Simulation summary

When face-centered cubic platinum is calculated with AM05, the density of states N(E) averaged over approximately E$_F$ ± 0.2 eV is 1.751 states/eV per atom, the average band velocity magnitude at E$_F$ is 4.407 10⁵ m/s, the G$_{VRH}$ is 69.25 GPa, the Young's modulus (Voigt–Reuss–Hill average) is 192.6 GPa, the elastic modulus C$_{11}$ is 365.8 GPa and the elastic modulus C$_{12}$ is 256.4 GPa. Measurements on Pt (Fm-3m) find a shear modulus of 61 GPa (fcc, commercial purity), a Young's modulus of 171 GPa (298 K, commercially pure), a C11 of 346 GPa (single crystal) and a C12 of 251 GPa (fcc).
We ran optB88-vdW on As2 B1 Ga2 Sb1 (I-4m2) and found that its formation enthalpy is 0.05 eV atom⁻¹.